Simulation summary

wurtzite gallium nitride, S–vacancy complex (S_N–V_Ga), charge -1, spin 1/2, about C1 symmetry, nucleus: Ga with 4 N at 1.94 to 1.95 Å, 4.73 Å from the atom with the most spin by r2SCAN on HSE06 geometries -> nuclear quadrupole coupling constant (NQCC) of gallium-69 -1.97 MHz, net spin within the atom's Voronoi cell 0.003 electrons
monoclinic gallium oxide, Sn–vacancy complex (Sn_Ga–V_Ga), charge 0, spin 1, on the Ga site with 4 O at a mean 1.84 Å and the Ga site with 4 O at a mean 1.84 Å, about C2h symmetry, nucleus: Ga with 6 O at 1.92 to 2.08 Å, 1.98 Å from the atom with the most spin, mean of 4 alike by r2SCAN on HSE06 geometries -> nuclear quadrupole coupling constant (NQCC) of gallium-69 11.7 MHz, net spin within the atom's Voronoi cell -0.007 electrons